DFT results

formula, symmetry, case, method, remark, density of states within about 0.4 eV of the Fermi energy [states/eV per atom]
BiAgYb, P6_3mc, "arsenic incorporated on the bismuth sublattice (AsBi), substituted fraction x = 1/12", GGA-PBEsol, "doubtful: the average over energy may be far from the value at the Fermi level itself, and can even change the other way", 3.402
RuTiK2O6, Fm-3m, -, GGA-PBEsol, -, 0.411